Relaxed structures from a DFT study of CH2C(C)OH adsorbed on Ir(100)

They can include metastable forms and reference structures, such as a clean host or a free molecule. Learned potentials proposed many of the starting structures, and made any amorphous part.

A slab (C3H3Ir80O), relaxed in rev-vdW-DF2 with the first 48 atoms held:
87
Lattice="10.9144 0 0 0 10.9144 0 0 0 25" pbc="T T F"
Ir 0 0 6
Ir 2.729 0 6
Ir 5.457 0 6
Ir 8.186 0 6
Ir 0 2.729 6
Ir 2.729 2.729 6
Ir 5.457 2.729 6
Ir 8.186 2.729 6
Ir 0 5.457 6
Ir 2.729 5.457 6
Ir 5.457 5.457 6
Ir 8.186 5.457 6
Ir 0 8.186 6
Ir 2.729 8.186 6
Ir 5.457 8.186 6
Ir 8.186 8.186 6
Ir 1.364 1.364 7.929
Ir 4.093 1.364 7.929
Ir 6.822 1.364 7.929
Ir 9.55 1.364 7.929
Ir 1.364 4.093 7.929
Ir 4.093 4.093 7.929
Ir 6.822 4.093 7.929
Ir 9.55 4.093 7.929
Ir 1.364 6.822 7.929
Ir 4.093 6.822 7.929
Ir 6.822 6.822 7.929
Ir 9.55 6.822 7.929
Ir 1.364 9.55 7.929
Ir 4.093 9.55 7.929
Ir 6.822 9.55 7.929
Ir 9.55 9.55 7.929
Ir 0 0 9.859
Ir 2.729 0 9.859
Ir 5.457 0 9.859
Ir 8.186 0 9.859
Ir 0 2.729 9.859
Ir 2.729 2.729 9.859
Ir 5.457 2.729 9.859
Ir 8.186 2.729 9.859
Ir 0 5.457 9.859
Ir 2.729 5.457 9.859
Ir 5.457 5.457 9.859
Ir 8.186 5.457 9.859
Ir 0 8.186 9.859
Ir 2.729 8.186 9.859
Ir 5.457 8.186 9.859
Ir 8.186 8.186 9.859
Ir 1.368 1.362 11.821
Ir 4.092 1.354 11.824
Ir 6.815 1.384 11.801
Ir 9.554 1.355 11.812
Ir 1.372 4.093 11.815
Ir 4.111 4.077 11.843
Ir 6.818 4.104 11.82
Ir 9.553 4.099 11.809
Ir 1.363 6.823 11.812
Ir 4.094 6.818 11.818
Ir 6.819 6.826 11.822
Ir 9.55 6.834 11.816
Ir 4.079 9.537 11.801
Ir 1.354 9.552 11.816
Ir 6.821 9.551 11.812
Ir 9.546 9.554 11.824
Ir 10.913 0 13.644
Ir 0.006 2.734 13.629
Ir 2.71 2.726 13.634
Ir 8.233 2.766 13.625
Ir 0.003 5.461 13.638
Ir 2.724 5.464 13.64
Ir 5.461 5.472 13.642
Ir 8.195 5.471 13.634
Ir 0.001 8.187 13.639
Ir 2.723 8.185 13.638
Ir 5.45 8.192 13.632
Ir 8.184 8.193 13.643
Ir 2.729 10.901 13.635
Ir 8.176 0.046 13.732
Ir 5.446 10.895 13.692
Ir 5.447 2.773 13.82
C 6.753 1.058 14.784
C 6.508 1.976 15.858
C 5.175 2.524 15.966
H 4.359 1.808 16.087
H 8.345 2.163 16.321
H 5.088 3.426 16.576
O 7.466 2.459 16.659

A slab (C3H3Ir80O), relaxed in rev-vdW-DF2 with the first 48 atoms held:
87
Lattice="10.9144 0 0 0 10.9144 0 0 0 25" pbc="T T F"
Ir 0 0 6
Ir 2.729 0 6
Ir 5.457 0 6
Ir 8.186 0 6
Ir 0 2.729 6
Ir 2.729 2.729 6
Ir 5.457 2.729 6
Ir 8.186 2.729 6
Ir 0 5.457 6
Ir 2.729 5.457 6
Ir 5.457 5.457 6
Ir 8.186 5.457 6
Ir 0 8.186 6
Ir 2.729 8.186 6
Ir 5.457 8.186 6
Ir 8.186 8.186 6
Ir 1.364 1.364 7.929
Ir 4.093 1.364 7.929
Ir 6.822 1.364 7.929
Ir 9.55 1.364 7.929
Ir 1.364 4.093 7.929
Ir 4.093 4.093 7.929
Ir 6.822 4.093 7.929
Ir 9.55 4.093 7.929
Ir 1.364 6.822 7.929
Ir 4.093 6.822 7.929
Ir 6.822 6.822 7.929
Ir 9.55 6.822 7.929
Ir 1.364 9.55 7.929
Ir 4.093 9.55 7.929
Ir 6.822 9.55 7.929
Ir 9.55 9.55 7.929
Ir 0 0 9.859
Ir 2.729 0 9.859
Ir 5.457 0 9.859
Ir 8.186 0 9.859
Ir 0 2.729 9.859
Ir 2.729 2.729 9.859
Ir 5.457 2.729 9.859
Ir 8.186 2.729 9.859
Ir 0 5.457 9.859
Ir 2.729 5.457 9.859
Ir 5.457 5.457 9.859
Ir 8.186 5.457 9.859
Ir 0 8.186 9.859
Ir 2.729 8.186 9.859
Ir 5.457 8.186 9.859
Ir 8.186 8.186 9.859
Ir 1.379 1.351 11.801
Ir 4.103 1.366 11.816
Ir 6.826 1.368 11.824
Ir 9.55 1.365 11.812
Ir 1.365 4.083 11.824
Ir 4.089 4.09 11.821
Ir 6.818 4.083 11.813
Ir 9.556 4.113 11.802
Ir 1.346 6.805 11.843
Ir 4.085 6.822 11.815
Ir 6.818 6.828 11.809
Ir 9.553 6.833 11.821
Ir 1.363 9.547 11.818
Ir 4.094 9.552 11.812
Ir 6.821 9.563 11.816
Ir 9.552 9.554 11.822
Ir 0.007 0.006 13.632
Ir 2.734 -0.001 13.638
Ir 5.456 0.001 13.639
Ir 8.187 0.007 13.643
Ir 2.728 2.716 13.635
Ir 5.459 2.728 13.644
Ir 2.747 5.454 13.634
Ir 5.45 5.463 13.629
Ir 8.138 5.495 13.625
Ir 2.733 8.192 13.64
Ir 5.454 8.19 13.638
Ir 8.177 8.2 13.634
Ir 10.91 8.2 13.641
Ir 0.011 2.709 13.692
Ir 8.195 2.775 13.733
Ir 0.01 5.501 13.82
C 9.618 3.782 14.786
C 9.861 4.702 15.858
C 0.279 5.252 15.966
H 1.095 4.537 16.089
H 8.025 4.887 16.32
H 0.366 6.155 16.575
O 8.903 5.184 16.658

A slab (C3H3Ir80O), relaxed in rev-vdW-DF2 with the first 48 atoms held:
87
Lattice="10.9144 0 0 0 10.9144 0 0 0 25" pbc="T T F"
Ir 0 0 6
Ir 2.729 0 6
Ir 5.457 0 6
Ir 8.186 0 6
Ir 0 2.729 6
Ir 2.729 2.729 6
Ir 5.457 2.729 6
Ir 8.186 2.729 6
Ir 0 5.457 6
Ir 2.729 5.457 6
Ir 5.457 5.457 6
Ir 8.186 5.457 6
Ir 0 8.186 6
Ir 2.729 8.186 6
Ir 5.457 8.186 6
Ir 8.186 8.186 6
Ir 1.364 1.364 7.929
Ir 4.093 1.364 7.929
Ir 6.822 1.364 7.929
Ir 9.55 1.364 7.929
Ir 1.364 4.093 7.929
Ir 4.093 4.093 7.929
Ir 6.822 4.093 7.929
Ir 9.55 4.093 7.929
Ir 1.364 6.822 7.929
Ir 4.093 6.822 7.929
Ir 6.822 6.822 7.929
Ir 9.55 6.822 7.929
Ir 1.364 9.55 7.929
Ir 4.093 9.55 7.929
Ir 6.822 9.55 7.929
Ir 9.55 9.55 7.929
Ir 0 0 9.859
Ir 2.729 0 9.859
Ir 5.457 0 9.859
Ir 8.186 0 9.859
Ir 0 2.729 9.859
Ir 2.729 2.729 9.859
Ir 5.457 2.729 9.859
Ir 8.186 2.729 9.859
Ir 0 5.457 9.859
Ir 2.729 5.457 9.859
Ir 5.457 5.457 9.859
Ir 8.186 5.457 9.859
Ir 0 8.186 9.859
Ir 2.729 8.186 9.859
Ir 5.457 8.186 9.859
Ir 8.186 8.186 9.859
Ir 1.358 1.36 11.818
Ir 4.077 1.37 11.806
Ir 6.82 1.365 11.801
Ir 9.553 1.358 11.823
Ir 1.363 4.083 11.814
Ir 4.09 4.094 11.81
Ir 6.819 4.105 11.806
Ir 9.556 4.096 11.818
Ir 1.38 6.805 11.794
Ir 4.098 6.819 11.812
Ir 6.842 6.843 11.839
Ir 9.564 6.824 11.827
Ir 1.364 9.549 11.813
Ir 4.087 9.548 11.816
Ir 9.526 9.549 11.832
Ir 6.815 9.554 11.828
Ir 2.722 0.001 13.638
Ir 5.428 0.013 13.624
Ir -0.001 2.717 13.643
Ir 2.726 2.729 13.636
Ir 5.452 2.733 13.633
Ir 8.176 2.755 13.622
Ir 8.189 5.436 13.629
Ir 0.017 5.452 13.636
Ir 2.732 5.45 13.635
Ir 5.451 5.455 13.637
Ir 2.733 8.175 13.63
Ir 5.444 8.193 13.638
Ir 8.101 0.118 13.682
Ir 0.05 8.143 13.719
Ir 8.137 8.134 13.82
Ir 10.872 10.899 13.759
C 10.102 9.457 14.883
C 8.894 9.249 15.628
C 8.373 7.954 15.96
O 8.239 10.425 16.018
H 9.086 7.158 16.181
H 7.33 10.213 16.318
H 7.446 7.916 16.539

A slab (C3H3Ir80O), relaxed in rev-vdW-DF2 with the first 48 atoms held:
87
Lattice="10.9144 0 0 0 10.9144 0 0 0 25" pbc="T T F"
Ir 0 0 6
Ir 2.729 0 6
Ir 5.457 0 6
Ir 8.186 0 6
Ir 0 2.729 6
Ir 2.729 2.729 6
Ir 5.457 2.729 6
Ir 8.186 2.729 6
Ir 0 5.457 6
Ir 2.729 5.457 6
Ir 5.457 5.457 6
Ir 8.186 5.457 6
Ir 0 8.186 6
Ir 2.729 8.186 6
Ir 5.457 8.186 6
Ir 8.186 8.186 6
Ir 1.364 1.364 7.929
Ir 4.093 1.364 7.929
Ir 6.822 1.364 7.929
Ir 9.55 1.364 7.929
Ir 1.364 4.093 7.929
Ir 4.093 4.093 7.929
Ir 6.822 4.093 7.929
Ir 9.55 4.093 7.929
Ir 1.364 6.822 7.929
Ir 4.093 6.822 7.929
Ir 6.822 6.822 7.929
Ir 9.55 6.822 7.929
Ir 1.364 9.55 7.929
Ir 4.093 9.55 7.929
Ir 6.822 9.55 7.929
Ir 9.55 9.55 7.929
Ir 0 0 9.859
Ir 2.729 0 9.859
Ir 5.457 0 9.859
Ir 8.186 0 9.859
Ir 0 2.729 9.859
Ir 2.729 2.729 9.859
Ir 5.457 2.729 9.859
Ir 8.186 2.729 9.859
Ir 0 5.457 9.859
Ir 2.729 5.457 9.859
Ir 5.457 5.457 9.859
Ir 8.186 5.457 9.859
Ir 0 8.186 9.859
Ir 2.729 8.186 9.859
Ir 5.457 8.186 9.859
Ir 8.186 8.186 9.859
Ir 1.368 1.355 11.812
Ir 4.097 1.362 11.821
Ir 6.82 1.354 11.824
Ir 9.544 1.384 11.801
Ir 1.367 4.099 11.809
Ir 4.101 4.093 11.815
Ir 6.84 4.077 11.843
Ir 9.547 4.104 11.82
Ir 1.365 6.834 11.816
Ir 4.092 6.823 11.812
Ir 6.822 6.818 11.818
Ir 9.548 6.826 11.822
Ir 6.807 9.537 11.802
Ir 1.36 9.553 11.824
Ir 4.083 9.552 11.816
Ir 9.55 9.551 11.812
Ir 2.727 0 13.644
Ir 2.736 2.734 13.629
Ir 5.439 2.726 13.634
Ir 0.048 2.767 13.625
Ir 0.009 5.472 13.634
Ir 2.732 5.461 13.638
Ir 5.452 5.464 13.64
Ir 8.19 5.472 13.641
Ir 2.73 8.187 13.639
Ir 5.452 8.185 13.638
Ir 8.179 8.192 13.632
Ir 10.913 8.193 13.643
Ir 5.458 10.901 13.635
Ir 10.906 0.046 13.733
Ir 8.175 10.895 13.692
Ir 8.176 2.773 13.819
C 9.483 1.053 14.786
C 9.247 1.974 15.858
C 7.918 2.53 15.967
H 7.099 1.818 16.091
H 0.171 2.148 16.321
H 7.836 3.433 16.576
O 10.208 2.448 16.659

A slab (C3H3Ir80O), relaxed in rev-vdW-DF2 with the first 48 atoms held:
87
Lattice="10.9144 0 0 0 10.9144 0 0 0 25" pbc="T T F"
Ir 0 0 6
Ir 2.729 0 6
Ir 5.457 0 6
Ir 8.186 0 6
Ir 0 2.729 6
Ir 2.729 2.729 6
Ir 5.457 2.729 6
Ir 8.186 2.729 6
Ir 0 5.457 6
Ir 2.729 5.457 6
Ir 5.457 5.457 6
Ir 8.186 5.457 6
Ir 0 8.186 6
Ir 2.729 8.186 6
Ir 5.457 8.186 6
Ir 8.186 8.186 6
Ir 1.364 1.364 7.929
Ir 4.093 1.364 7.929
Ir 6.822 1.364 7.929
Ir 9.55 1.364 7.929
Ir 1.364 4.093 7.929
Ir 4.093 4.093 7.929
Ir 6.822 4.093 7.929
Ir 9.55 4.093 7.929
Ir 1.364 6.822 7.929
Ir 4.093 6.822 7.929
Ir 6.822 6.822 7.929
Ir 9.55 6.822 7.929
Ir 1.364 9.55 7.929
Ir 4.093 9.55 7.929
Ir 6.822 9.55 7.929
Ir 9.55 9.55 7.929
Ir 0 0 9.859
Ir 2.729 0 9.859
Ir 5.457 0 9.859
Ir 8.186 0 9.859
Ir 0 2.729 9.859
Ir 2.729 2.729 9.859
Ir 5.457 2.729 9.859
Ir 8.186 2.729 9.859
Ir 0 5.457 9.859
Ir 2.729 5.457 9.859
Ir 5.457 5.457 9.859
Ir 8.186 5.457 9.859
Ir 0 8.186 9.859
Ir 2.729 8.186 9.859
Ir 5.457 8.186 9.859
Ir 8.186 8.186 9.859
Ir 1.363 1.374 11.816
Ir 4.091 1.365 11.811
Ir 6.821 1.356 11.815
Ir 9.553 1.361 11.821
Ir 1.361 4.097 11.824
Ir 4.08 4.092 11.816
Ir 6.815 4.09 11.809
Ir 9.56 4.089 11.813
Ir 1.363 6.822 11.812
Ir 4.089 6.823 11.822
Ir 6.81 6.825 11.821
Ir 9.53 6.827 11.802
Ir 4.096 9.549 11.818
Ir 6.838 9.532 11.843
Ir 1.377 9.565 11.801
Ir 9.56 9.551 11.824
Ir 0.013 -0.001 13.635
Ir 2.729 0.006 13.638
Ir 5.45 0.005 13.64
Ir 8.189 0.018 13.634
Ir 0 2.73 13.644
Ir 2.727 2.727 13.639
Ir 5.453 2.726 13.637
Ir 8.18 2.722 13.629
Ir 5.442 5.448 13.634
Ir 8.147 5.409 13.625
Ir 2.722 5.458 13.643
Ir 2.722 8.193 13.632
Ir 5.442 8.182 13.641
Ir 10.869 5.465 13.734
Ir 0.019 8.198 13.693
Ir 8.141 8.195 13.818
C 9.871 6.887 14.79
C 8.944 7.12 15.857
C 8.38 8.447 15.966
H 9.087 9.269 16.096
H 8.778 5.281 16.317
H 7.475 8.521 16.573
O 8.471 6.155 16.655
